Simulation summary

Within r²SCAN-L, the strontium calcium zinc silicide SrCa2Zn2Si2 (R-3m, No. 166) is found to have an average DOS within approximately ±0.4 eV of the Fermi level of 0.414 states/eV per atom.
As on the Co site in cobalt aluminum silicide Co2AlSi2 (P-3m1, No. 164) (on 1 of 12 sublattice sites) was studied in r2SCAN, where its average DOS within approximately ±0.4 eV of the Fermi level equals 0.259 states/eV per atom.